Computed values

Compound & Space group & Method & Remark & Result \\
\hline
tetragonal Ba2CuGa3Sn4 & P-4m2 & r²SCAN & - & mean Bader charge on barium atoms 1.27 e; mean Bader charge on copper atoms -0.32 e; mean Bader charge on gallium atoms -0.24 e; mean Bader charge on tin atoms -0.38 e \\
orthorhombic C2Ti2V & Cmcm & r²SCAN & - & volume dependence of the magnetic moment, ∂ln m/∂ln V 2.05; bulk modulus −V(∂P/∂V) 237 GPa \\
monoclinic B4Dy4F2O11 & C2/c & HSE06 & 4f levels left out & calculated energy gap 7.3 eV \\
hexagonal Bi3Nd5 & P63/mcm & r2SCAN+rVV10 & - & reflection dip wavelength λ_dip 540 nm; reflectivity at the dip wavelength 36 % \\
tetragonal F4Tl2V & I4/mmm & r2SCAN+U & - & dNN(V–F) 2.07 angstrom; dNN(Tl–F) 2.80 angstrom \\
tetragonal HgPd3 & I4/mmm & r²SCAN & - & reflectance (λ = 450 nm) 53 %; reflectance (λ = 550 nm) 59 %; reflectance (λ = 633 nm) 64 %; reflectance (λ = 650 nm) 64 % \\
tetragonal AlO6Rh2 & P42/mnm & HSE06 & - & calculated energy gap 0.0 eV \\
monoclinic FrTe2Ti & C2/c & HSE06 & - & calculated energy gap 1.9 eV \\
C13H7Cl2N2O2 & P-1 & r2SCAN+rVV10 & - & conduction-band effective mass 11.00 m0 \\
tetragonal BaCuGe3 & I4mm & r²SCAN & - & ΔEf -0.4 eV/atom \\
orthorhombic CsH5N2O6S2 & P212121 & HSE06 & - & calculated energy gap 7.1 eV \\
hexagonal BGeMo2 & P63/mmc & r²SCAN & - & mean atoms-in-molecules (AIM) basin volume for Mo 13.8 Å3; mean atoms-in-molecules (AIM) basin volume for Ge 16.9 Å3; mean atoms-in-molecules (AIM) basin volume for B 9.6 Å3 \\